| compound | space group | case | theory | remark | result |
|---|---|---|---|---|---|
| Ge8H19AlCl2N2 | P21, monoclinic | - | mBJ | - | average electron effective mass 2.43 m_0 |
| Cr3FeCo4 | I4/mmm, tetragonal | (001) biaxial strain, ε = +3% | MEAM (force field) | doubtful: it relaxed to a cell whose proportions differ from the given one's by over 8% | volume 11 Å^3/atom |
| MgHg3S2Se2 | R3m | - | SevenNet-l3i5 (machine-learned potential) | - | elastic stiffness constant C44 12.36 GPa; ν_H 0.357; isotropic aggregate V_P 3.184 km/s; transverse sound velocity v_t of the polycrystalline aggregate 1.501 km/s; Debye temperature derived from elastic moduli 165.7 K |
| CsNa2As | R3m, rhombohedral | - | MACE-MPA-0 (machine-learned potential) | without LO-TO splitting | highest optical phonon frequency at Γ 199 cm^-1 |